Computed values

Within DFT-HSE06, Mn-site Re in phi-Mn$_{3}$Al$_{10}$ (1 out of 6) (remark: doubtful: it includes the strain energy of another functional's geometry) is found to have an energy of substitution of -1.58 eV.
Within DFT-HSE06, As-site Si in Sc$_{4}$AsTe$_{3}$ [Cmmm] (1 out of 4) is found to have an energy of substitution of 1.17 eV.
O-site Se in Sc$_{6}$Al$_{2}$O [Fm$\bar{3}$m] (1 out of 4) was studied in MACE-MPA-0 (machine-learned potential), where its energy of substitution equals 5.34 eV.
Ga substituting for Hg in Mg3HgTe4 [P-43m] (1 in 4) was studied in DFT-r2SCAN, where its energy of substitution equals 0.45 eV.
Al-site B (site 2 of 2) in Sc$_{2}$InAl$_{3}$N$_{6}$ [P$\bar{3}$m1] (1 out of 12) was studied in DFT-r2SCAN, where its energy of substitution equals 4.47 eV.
N-site C (site 4 of 4) in Ti$_{5}$Ta$_{3}$N$_{4}$ [P4mm] (1 out of 16) was studied in DFT-PBEsol (remark: doubtful: the cells may differ in a second way, such as a distortion that only some of them made, so their differences needn't come from the stated change), where its energy of substitution equals 0.58 eV.
Mo-site Cr in A15 Mo$_{3}$Al (1 out of 24) was studied in DFT-r2SCAN, where its energy of substitution equals 0.76 eV.
Cu-site Co (site 2 of 3) in Ca$_{2}$Cu$_{4}$AlGe$_{3}$ [C222] (1 out of 12) was studied in DFT-HSE06, where its energy of substitution equals -0.24 eV.
Pb substituting for Al in chalcopyrite AgAlS2 [I-42d] (1 in 8) was studied in DFT-HSE06 (remark: doubtful: it includes the strain energy of another functional's geometry), where its energy of substitution equals 3.39 eV.
Al-site Ge in SrAl$_{2}$Te$_{4}$ [Cccm] (1 out of 8) was studied in DFT-PBEsol, where its energy of substitution equals 1.36 eV.
Within DFT (LDA), Bi-site Ge in Ba$_{2}$SrNBi [P2/m] (1 out of 6) (remark: doubtful: it includes the strain energy of another functional's geometry) is found to have an energy of substitution of 1.69 eV.
Cu-site Ir in chalcopyrite-type CuPN$_{2}$ (1 out of 10) was studied in DFT-r2SCAN, where its energy of substitution equals 3.84 eV.